Simulation summary

[DFT-HSE06] W2MoCo3 in Pmm2, (110) surface, thickness t = 4.3 Å (remark: doubtful: it includes the strain energy of another functional's geometry): surface energy γ = 2.6 J m⁻²
[PET-OMat-S (machine-learned potential)] ScZr2In3 in Cmmm, (010) surface, thickness t = 13.3 Å: surface energy γ = 1.2 J m⁻²
[PET-MAD-S 1.6 (machine-learned potential)] Sr5CaZn4 in P4/mmm, (110) surface, 10.9 Å film: surface energy γ = 0.5 J m⁻²
[PET-MAD-S 1.6 (machine-learned potential)] YInV2O8 in I-4m2, (100) surface, thickness t = 10.5 Å: surface energy γ = 0.6 J m⁻²
[vdW-DF2] Li3LaAs2 in P-3m1, (10-10) surface, thickness t = 18.7 Å (remark: doubtful: it includes the strain energy of another functional's geometry): surface energy γ = 1.1 J m⁻²
[DFT-r2SCAN] V3Co7 in C2/m, (100) surface, thickness t = 12.4 Å (remark: doubtful): surface energy γ = 2.2 J m⁻²
[DFT (LDA)] Y2Te3 in Fddd, (001) surface, thickness t = 6.4 Å (remark: doubtful: it includes the strain energy of another functional's geometry): surface energy γ = 0.5 J m⁻²
[vdW-DF] V3Ni2 in I4/mmm, (001) surface, thickness t = 9.5 Å (remark: doubtful: it includes the strain energy of another functional's geometry): surface energy γ = 3.0 J m⁻²
[SevenNet-l3i5 (machine-learned potential)] RuNi2Cu in P-6m2, (11-20) surface, thickness t = 5.1 Å: surface energy γ = 2.2 J m⁻²
[PET-MAD-S 1.6 (machine-learned potential)] TaIrAl in P-62m, (10-10) surface, thickness t = 6.4 Å: surface energy γ = 2.6 J m⁻²
[SCAN] MgGa2SiAs4 in I-42m, (100) surface, thickness t = 5.8 Å (remark: doubtful: it includes the strain energy of another functional's geometry): surface energy γ = 1.0 J m⁻²
[DFT-PBEsol] CePdIn4 in Cmcm, (110) surface, 4.4 Å film: surface energy γ = 1.0 J m⁻²
[MACE-MPA-0 (machine-learned potential)] NbSn2 in I4/mcm, (100) surface, thickness t = 10.3 Å: surface energy γ = 1.2 J m⁻²
[r²SCAN+SOC] HgZn2S3 in R3m, (11-20) surface, thickness t = 7.8 Å (remark: doubtful: it includes the strain energy of another functional's geometry): surface energy γ = 0.3 J m⁻²
[DFT (LDA)] ScAuIn in P-6m2, (11-20) surface, thickness t = 11.6 Å (remark: doubtful: it includes the strain energy of another functional's geometry): surface energy γ = 1.5 J m⁻²
[DFT-PBEsol] SrPt2Ge in P6_3/mmc, (11-20) surface, thickness t = 10.8 Å: surface energy γ = 1.0 J m⁻²
[r²SCAN+SOC] Nb2VSi2 in P4/mbm, (100) surface, thickness t = 13.0 Å: surface energy γ = 2.7 J m⁻²
[SevenNet-0 (machine-learned potential)] La5NS4 in R-3m, (010) surface, thickness t = 7.9 Å: surface energy γ = 0.8 J m⁻²
[vdW-DF3-opt2] V3Mo in Cmcm, (001) surface, thickness t = 4.3 Å (remark: doubtful: it includes the strain energy of another functional's geometry): surface energy γ = 2.9 J m⁻²
[optB88-vdW] PtSnSe in Pca2_1, (100) surface, thickness t = 12.5 Å (remark: doubtful: it includes the strain energy of another functional's geometry): surface energy γ = 1.1 J m⁻²
[DFT-HSE06] Mg3AgCu2 in P4/mmm, (110) surface, 6.6 Å film (remark: doubtful: it includes the strain energy of another functional's geometry): surface energy γ = 1.0 J m⁻²
[MACE-MPA-0 (machine-learned potential)] perovskite YRuO3, (001) surface, thickness t = 7.7 Å: surface energy γ = 1.4 J m⁻²
[r²SCAN+SOC] Ru5Ir in P-62m, (10-10) surface, thickness t = 12.1 Å: surface energy γ = 3.7 J m⁻²
[DFT-HSE06] Zr4AgZn in P4/mmm, (110) surface, thickness t = 9.2 Å (remark: doubtful: it includes the strain energy of another functional's geometry): surface energy γ = 1.8 J m⁻²
[DFT-r2SCAN] BaAuGe in P-6m2, (11-20) surface, thickness t = 4.4 Å: surface energy γ = 0.7 J m⁻²
[WC] CuSnSb in F-43m, (110) surface, thickness t = 9.1 Å (remark: doubtful: it includes the strain energy of another functional's geometry): surface energy γ = 0.6 J m⁻²
[DFT-r2SCAN] CuGa2AsSe2 in Cmc2_1, (110) surface, thickness t = 11.9 Å: surface energy γ = 0.4 J m⁻²
[DFT-PBEsol] Sr2CaBN3 in P4/mmm, (110) surface, thickness t = 13.0 Å: surface energy γ = 0.5 J m⁻²
[vdW-DF-C09] SrZnAsF in P4/nmm, (100) surface, 6.1 Å film (remark: doubtful: it includes the strain energy of another functional's geometry): surface energy γ = 1.0 J m⁻²
[PET-OMat-S (machine-learned potential)] Cr4GeC2As in P-6m2, (11-20) surface, thickness t = 5.9 Å: surface energy γ = 1.9 J m⁻²
[DFT-HSE06] Nb5Se4 in I4/m, (001) surface, thickness t = 6.8 Å (remark: doubtful: it includes the strain energy of another functional's geometry): surface energy γ = 1.3 J m⁻²
[DFT-r2SCAN] HfZr2Zn3 in P4/mmm, (110) surface, thickness t = 11.6 Å: surface energy γ = 1.9 J m⁻²